First-principles data

r²SCAN on HSE06 geometries run on low quartz (SiO2), Hf_Si-Li_i, charge 0, spin 1/2, about C2 symmetry, nucleus: O with 1 Si at 1.60 Å and 1 Hf at 1.94 Å, 1.94 Å from the atom with the most spin, mean of 2 alike (remark: this charge is never the stable one; in a test radical the isotropic part was over 25% off the all-electron value) finished: ¹⁷O isotropic hyperfine coupling constant = -8.76 MHz, anisotropic part b of the ¹⁷O hyperfine interaction (A∥ = a_iso + 2b) = -1.41 MHz
r²SCAN on HSE06 geometries run on MgO (space group Fm-3m, No. 225), point defect Ni_Mg, charge -1, spin 1/2, about D2h symmetry, nucleus: O with 5 Mg at 1.99 to 2.09 Å and 1 Ni at 2.23 Å, 2.23 Å from the atom with the most spin, mean of 2 alike (remark: in a test radical the isotropic part was over 25% off the all-electron value) finished: ¹⁷O isotropic hyperfine coupling constant = -10.4 MHz, anisotropic part b of the ¹⁷O hyperfine interaction (A∥ = a_iso + 2b) = -2.71 MHz
HSE06 run on HfO2 (space group Pca21), Si on Hf's site next to Si on Hf's site, charge +1, spin 1/2, about C1 symmetry, nucleus: O with 1 Si at 1.65 Å and 2 Hf at 2.17 to 2.31 Å, 2.53 Å from the atom with the most spin (remark: a lower, rearranged state exists; the electron may be partly the host's own) finished: ¹⁷O isotropic hyperfine coupling constant = -17.4 MHz, anisotropic part b of the ¹⁷O hyperfine interaction (A∥ = a_iso + 2b) = -11.2 MHz, CQ(¹⁷O) = -4.47 MHz, ηQ = 0.37, site spin magnetisation (Voronoi-cell integration) = 0.062 electrons, s contribution to the site's PAW-sphere spin magnetisation = 0.003 electrons
HSE06 run on α-Al2O3 (space group R-3c), N on O's site next to Zn on Al's site, charge -1, spin 1/2, about C1 symmetry, nucleus: O with 3 Al at 1.82 to 1.92 Å and 1 Zn at 1.96 Å, 2.9 Å from the atom with the most spin finished: ¹⁷O isotropic hyperfine coupling constant = -13.5 MHz, anisotropic part b of the ¹⁷O hyperfine interaction (A∥ = a_iso + 2b) = -4.68 MHz, CQ(¹⁷O) = 2.35 MHz, ηQ = 0.36, site spin magnetisation (Voronoi-cell integration) = 0.026 electrons, s contribution to the site's PAW-sphere spin magnetisation = 0.002 electrons
r²SCAN on HSE06 geometries run on monoclinic ZrO2 (space group P21/c, No. 14), point defect Sc_Zr, charge +1, spin 1, about C1 symmetry, nucleus: O with 3 Zr at 2.05 to 2.22 Å, 4.08 Å from the atom with the most spin (remark: a lower, rearranged state exists; in a test radical the isotropic part was over 25% off the all-electron value) finished: ¹⁷O isotropic hyperfine coupling constant = -11.4 MHz, anisotropic part b of the ¹⁷O hyperfine interaction (A∥ = a_iso + 2b) = -9.60 MHz
PBEsol on HSE06 geometries run on HfSiO4 (space group I41/amd), Co on Hf's site, charge 0, spin 5/2, about Cs symmetry, nucleus: O with 1 Si at 1.63 Å, 1 Co at 2.08 Å and 1 Hf at 2.25 Å, 2.08 Å from the atom with the most spin, mean of 2 alike finished: ¹⁷O isotropic hyperfine coupling constant = -18.3 MHz, anisotropic part b of the ¹⁷O hyperfine interaction (A∥ = a_iso + 2b) = -2.76 MHz, CQ(¹⁷O) = -3.84 MHz, site spin magnetisation (Voronoi-cell integration) = 0.160 electrons
DD-PBE0 on HSE06 geometries run on HfZrO4 (space group Pc, No. 7), C_O-La_Hf, polar orthorhombic phase, Hf and Zr in alternate (001) planes, charge 0, spin 1/2, on the O site with 2 Hf and 2 Zr at a mean 2.19 Å, about C1 symmetry, nucleus: O with 2 Hf at 2.02 to 2.23 Å and 1 Zr at 2.14 Å, 2.83 Å from the atom with the most spin (remark: this charge is never the stable one) finished: ¹⁷O isotropic hyperfine coupling constant = -6.78 MHz, anisotropic part b of the ¹⁷O hyperfine interaction (A∥ = a_iso + 2b) = -3.48 MHz, CQ(¹⁷O) = 1.76 MHz, site spin magnetisation (Voronoi-cell integration) = 0.026 electrons
r²SCAN on HSE06 geometries run on zincite (ZnO), Li_Zn-Na_Zn, charge -1, spin 1/2, about C1 symmetry, nucleus: O with 2 Zn at 1.99 to 2.01 Å, 1 Li at 2.04 Å and 1 Na at 2.28 Å, with the most spin (remark: in a test radical the isotropic part was over 25% off the all-electron value) finished: ¹⁷O isotropic hyperfine coupling constant = -63.1 MHz, anisotropic part b of the ¹⁷O hyperfine interaction (A∥ = a_iso + 2b) = -78.6 MHz
r²SCAN on HSE06 geometries run on cubic Y2O3 (space group Ia-3), Ge on Y's site next to Ge on Y's site, charge +1, spin 1/2, on the Y site with 6 O at a mean 2.28 Å and the Y site with 6 O at a mean 2.28 Å, about C1 symmetry, nucleus: O with 1 Ge at 1.85 Å and 3 Y at 2.36 to 2.47 Å, 1.85 Å from the atom with the most spin (remark: this charge is never the stable one; in a test radical the isotropic part was over 25% off the all-electron value) finished: ¹⁷O isotropic hyperfine coupling constant = -32.9 MHz, anisotropic part b of the ¹⁷O hyperfine interaction (A∥ = a_iso + 2b) = -9.77 MHz
r²SCAN on HSE06 geometries run on beta-Ga2O3, Sn_Ga-O_i, charge 0, spin 1/2, on the Ga site with 6 O at a mean 2.00 Å, about C1 symmetry, nucleus: O with 2 Ga at 1.86 to 1.91 Å, 1 Sn at 2.05 Å and 1 O at 2.11 Å, 2.11 Å from the atom with the most spin (remark: this charge is never the stable one; in a test radical the isotropic part was over 25% off the all-electron value) finished: ¹⁷O isotropic hyperfine coupling constant = -50.7 MHz, anisotropic part b of the ¹⁷O hyperfine interaction (A∥ = a_iso + 2b) = -39.9 MHz
PBEsol on HSE06 geometries run on zircon-type ZrSiO4, point defect v_Si, charge 0, spin 1, about C1 symmetry, nucleus: O with 1 Si at 1.63 Å and 2 Zr at 2.16 to 2.24 Å, 3.32 Å from the atom with the most spin (remark: a lower, rearranged state exists; the state is in doubt) finished: ¹⁷O isotropic hyperfine coupling constant = -1.46 MHz, anisotropic part b of the ¹⁷O hyperfine interaction (A∥ = a_iso + 2b) = -1.90 MHz, CQ(¹⁷O) = -2.29 MHz, site spin magnetisation (Voronoi-cell integration) = 0.021 electrons
r²SCAN on HSE06 geometries run on α-quartz GeO2 (space group P3121, No. 152), Al_Ge-N_O, charge 0, spin 1, about C1 symmetry, nucleus: O with 2 Ge at 1.74 Å, 3.05 Å from the atom with the most spin (remark: in a test radical the isotropic part was over 25% off the all-electron value) finished: ¹⁷O isotropic hyperfine coupling constant = -4.17 MHz, anisotropic part b of the ¹⁷O hyperfine interaction (A∥ = a_iso + 2b) = -1.28 MHz